DFT results

* Al4 As1 Sb3 (P-4m2), -2% uniaxial strain parallel to [100]: LDA strain energy per atom 3.043 meV per atom, longitudinal stress in uniaxial tension (+) or compression (−) -1.825 GPa
* Pt2Te (P63/mmc): CHGNet 0.3.0 (machine-learned potential) lowest zone-centre optic mode frequency (negative when imaginary) 63.44 cm⁻¹
* Hf2 Nb1 S12 V5 (P1): MACE-MPA-0 (machine-learned potential) average volume per atom 19.7 Å³ per atom
* ZnPtO3 (R3c): r2SCAN+D3(BJ) average volume per atom 10.5 Å³ per atom
* Ga1 In1 O8 V2 (C2/m): r²SCAN total (electronic + ionic) dielectric constant 9.7
* In6PAs5 (P3m1): PBEsol elastic constant C44 21.55 GPa, Poisson's ratio (Hill) 0.301, Vickers hardness HV from an empirical formula 3.936 GPa, longitudinal wave velocity of the polycrystalline aggregate 4.095 km/s, polycrystalline shear wave velocity 2.184 km/s, Debye temperature from elastic constants 240.0 K
* Nb1 O8 P2 Sr1 (C2/m): PET-OMat-S (machine-learned potential) (remark: without LO-TO splitting) highest phonon wavenumber at q = 0 (without LO–TO splitting) 1152 cm⁻¹
* LiCaRuGa3 (R3m): PBEsol average volume per atom 17.2 Å³ per atom